DFT results

## HfMoCN [R3m]
r2SCAN+rVV10 results
remark: doubtful: it includes the strain energy of another functional's geometry
formation energy: -1.0 eV per atom

## S4 Ti1 Zr1 [P4/nbm, no. 125], started as Pban
r2SCAN+rVV10 results
formation energy: -1.5 eV per atom

## Re1 S1 Te1 [R3m, no. 160]
PBEsol results
remark: doubtful: it includes the strain energy of another functional's geometry
formation energy: -0.1 eV per atom

## Co4 Ge1 Si1 [P-6m2, no. 187]
LDA results
remark: doubtful: it includes the strain energy of another functional's geometry
formation energy: -0.3 eV per atom

## O6 Sn1 Sr2 Ti1 [Fm-3m, no. 225]
PBE results
remark: doubtful: it includes the strain energy of another functional's geometry
formation energy: -2.6 eV per atom

## BAl3P2As2 [P3m1]
PBEsol results
formation energy: -0.3 eV per atom

## Cd10 S1 Se9 [Cm, no. 8]
SevenNet-0 (machine-learned potential) results
formation energy: -0.6 eV per atom

## In1 N5 Y4 [Immm, no. 71]
LDA results
remark: doubtful: it includes the strain energy of another functional's geometry
formation energy: -1.7 eV per atom